Computed values

PBEsol predicts that Rb2TeBr4I2 in I4/m has a C13 of 8.84 GPa, a C33 of 19.16 GPa, a C44 of 4.80 GPa, an isotropic Poisson ratio (VRH) of 0.315, a vL (polycrystal) of 1.967 km/s and a shear sound speed (polycrystalline) of 1.022 km/s.
PBEsol predicts that Co3Pd2 in P6_3/mmc has a C13 of 136.7 GPa, a C33 of 380.4 GPa, a C44 of 76.03 GPa, a maximum local spin moment of 1.910 Bohr magnetons and an isotropic Poisson ratio (VRH) of 0.312.
PBEsol gives MgCdSeTe in R3m a C13 of 28.49 GPa, a C33 of 65.67 GPa, a C44 of 11.69 GPa, an isotropic Poisson ratio (VRH) of 0.352, a vL (polycrystal) of 3.595 km/s and a shear sound speed (polycrystalline) of 1.718 km/s.
PBEsol predicts that Ta2Mn in I4/mmm has a C13 of 170.9 GPa, a C33 of 366.5 GPa, a C44 of 92.88 GPa, an isotropic Poisson ratio (VRH) of 0.316, a vL (polycrystal) of 4.969 km/s and a shear sound speed (polycrystalline) of 2.575 km/s.
PBEsol predicts that Fe4CoPt3 in I4/mmm has a C13 of 179.6 GPa, a C33 of 319.7 GPa, a C44 of 128.9 GPa, a maximum local spin moment of 2.804 Bohr magnetons, an isotropic Poisson ratio (VRH) of 0.306 and a vL (polycrystal) of 5.031 km/s.
PBEsol gives RhAuCu2 in P4/mmm a C13 of 178.5 GPa, a C33 of 194.7 GPa, a C44 of 93.37 GPa, an isotropic Poisson ratio (VRH) of 0.375, a vL (polycrystal) of 4.453 km/s and a shear sound speed (polycrystalline) of 1.989 km/s.
PBEsol gives ReO3-type scandium fluoride a C13 of 84.97 GPa and a C33 of 120.4 GPa.
PBEsol gives Sc2PBi in R-3m a C13 of 70.22 GPa, a C33 of 117.8 GPa, a C44 of 49.68 GPa, an isotropic Poisson ratio (VRH) of 0.358, a vL (polycrystal) of 4.291 km/s and a shear sound speed (polycrystalline) of 2.018 km/s.